SOGGA gives VCrIrSi in No. 216 a ν_VRH of 0.345.
r2SCAN meta-GGA gives the (010) surface of BaCo2Ga5 in Immm (10.3 Å film) a computed band gap of 0.00 eV.
DFT-LDA predicts that a Hg substitutional on Cd (next to 3 S and 1 Te) in Mg₃Cd₃STe₅ in No. 156 (sublattice concentration 1/12) has a computed widest band gap in the vicinity of the Fermi level of 0.264 eV and a computed energy gap between occupied and unoccupied states of 0.264 eV.
DFT-LDA predicts that Sb2S3 in P21/m has a m_e* of 0.30 m0.
HISS predicts that Rb₄KH₅(112̄0) in No. 166 (6.2 Å thick layer) has an E_vac − E_CBM of 0.77 eV.
MACE-MPA-0 (machine-learned potential) predicts that BaLaZn₂Si₂ in No. 164 has a mean atomic volume of 24.9 Å3/atom.
optB88-vdW gives an O substitutional on N in ε-Ti₂N (sublattice concentration 1/8) a near-Fermi-level density of states (DOS, window half-width ≈ 0.4 eV) of 0.540 states/eV per atom.
r2SCAN meta-GGA gives FeRhCo₂(1 0 0) in No. 119 (3.6 Å thick layer) a vacuum work function of 4.44 eV.
DFT (PBEsol) predicts that CdZn₃S₂Se₂ in No. 8 has a ΔH_f of -0.70 eV atom⁻¹.
r2SCAN meta-GGA gives Mg₆IrPd₂ in No. 164 a lattice parameter along the a axis of 4.558 Å and a lattice parameter c of 8.568 Å.
PET-OMat-S+D3(BJ) (machine-learned potential) gives CuAgZnSiS₄ in No. 7 a S-wave velocity of the polycrystalline material of 2.468 km s⁻¹ and a θ_D^el of 309.8 K.
r2SCAN meta-GGA predicts that Sc substituting for Zr in YZr3N4 in Pm-3m (1 in 12) (remark: doubtful) has a substitution energy E_sub of -0.52 eV.